{"formula": "surface reaction AlH2_ads → AlH_ads + H_ads on single-crystal Ru(0001)", "xc": "harmonic transition-state theory on rev-vdW-DF2", "remark": "this method missed its lab check on barriers", "200 °C forward rate constant, log10(k/s⁻¹)": 13.0, "300 °C forward rate constant, log10(k/s⁻¹)": 13.1, "400 °C forward rate constant, log10(k/s⁻¹)": 13.1, "log10 k_b (s⁻¹ per site, unit coverages) at 300 °C": 12.2}
{"formula": "Al(CH3)3Cl_ads + MoCl4_ads → Al(CH3)2Cl_ads + Mo(CH3)Cl4_ads over Mo(110)", "xc": "harmonic transition-state theory on r²SCAN+rVV10//rev-vdW-DF2", "remark": "the same calculation in rev-vdW-DF2 missed its lab check on barriers; a pose with a barely broken bond is lower; only an estimate, as no saddle converged; a reactant or product has no intact minimum", "log₁₀(k_1/s⁻¹), forward step, per site with θ = 1 for each adsorbed reactant, T = 200 °C": 13.0, "log₁₀(k_1/s⁻¹), forward step, per site with θ = 1 for each adsorbed reactant, T = 300 °C": 13.1, "log₁₀(k_1/s⁻¹), forward step, per site with θ = 1 for each adsorbed reactant, T = 400 °C": 13.1}